r2SCAN+rVV10 predicts that LaSeBr (R-3m) has a magnetic moment of 0.00 μB/atom.

DFT (PBE) gives intermetallic Pt2Au (Fd-3m) a magnetic moment of 0.00 μB/atom.

r2SCAN+D4 predicts that GeSe (Pmn21) has a magnetic moment of 0.00 μB/atom.

DFT (r2SCAN) predicts that praseodymium cobalt boride (PrCo4B4) (P42/n) (remark: 4f moments left out; the magnetic order is undecided) has a magnetic moment of 0.00 μB/atom.

DFT (r2SCAN) gives La2Sb (I4/mmm) a magnetic moment of 0.16 μB/atom.

DFT (r2SCAN) gives silver beryllium chloride (Ag2BeCl4) (R-3) a magnetic moment of 0.00 μB/atom.

r2SCAN+rVV10 predicts that scandium hydride (ScH3) (Fm-3m) has a magnetic moment of 0.00 μB/atom.

r2SCAN+rVV10 predicts that half-Heusler MgLiP has a magnetic moment of 0.00 μB/atom.

DFT (r2SCAN) predicts that Co2V2B6H (Amm2) has a magnetic moment of 0.00 μB/atom.

DFT (r2SCAN) predicts that TiS2O7 (P3) has a magnetic moment of 0.00 μB/atom.

r2SCAN+rVV10 predicts that cesium lutetium oxide (CsLuO2) (Pna21) has a magnetic moment of 0.00 μB/atom.

DFT (r2SCAN) gives intermetallic LaAgPb (P-62m) a magnetic moment of 0.00 μB/atom.

r2SCAN+rVV10 gives Rb2TeF6 (Fm-3m) a magnetic moment of 0.00 μB/atom.

r2SCAN+rVV10 predicts that Ba4SbI5 (Immm) has a magnetic moment of 0.00 μB/atom.

DFT (r2SCAN) gives Cd2AsCl2 (P21/c) a magnetic moment of 0.00 μB/atom.

DFT (r2SCAN) predicts that lithium gold telluride (Li3AuTe2) (Ibam) has a magnetic moment of 0.00 μB/atom.

DFT (r2SCAN) gives beryllium aluminum oxide (BeAl2O4) (Fd-3m) a magnetic moment of 0.00 μB/atom.

r2SCAN+rVV10 gives HfNH (R-3m) a magnetic moment of 0.00 μB/atom.

DFT (PBEsol) predicts that BeSiO3 (Aem2) has a magnetic moment of 0.00 μB/atom.

r2SCAN+rVV10 predicts that CaSeO4·2H2O (C2/c) has a magnetic moment of 0.00 μB/atom.

DFT (r2SCAN) gives LaGdAc2O6 (Pm) a magnetic moment of 0.00 μB/atom.

r2SCAN+D4 gives cadmium iodide (CdI) (P21/m) a magnetic moment of 0.00 μB/atom.

DFT (r2SCAN) gives SrPdF4 (I4/mcm) a magnetic moment of 0.00 μB/atom.

r2SCAN+rVV10 predicts that Th2Si3Te (Ama2) has a magnetic moment of 0.00 μB/atom.

DFT (r2SCAN) gives potassium tungsten oxide (KWO3) (Pm-3m) a magnetic moment of 0.00 μB/atom.

DFT (PBE) predicts that intermetallic CsBa2Au5Sn (P3m1) has a magnetic moment of 0.06 μB/atom.

DFT (r2SCAN) predicts that CeP2O7 (Pa-3) has a magnetic moment of 0.00 μB/atom.

r2SCAN+rVV10 gives potassium platinum fluoride (K2PtF6) (Pnma) a magnetic moment of 0.00 μB/atom.

r2SCAN+rVV10 gives thallium zirconium nitride (TlZr3N2) (P63/mmc) a magnetic moment of 0.00 μB/atom.

DFT (r2SCAN) gives intermetallic RhSn4 (P3121) a magnetic moment of 0.00 μB/atom.

r2SCAN+rVV10 gives lanthanum zirconium antimonide (LaZrSb) (I4/mmm) a magnetic moment of 0.00 μB/atom.

DFT (r2SCAN) predicts that sodium lutetium gold sulfide (Na5Lu6AuS12) (C2) has a magnetic moment of 0.00 μB/atom.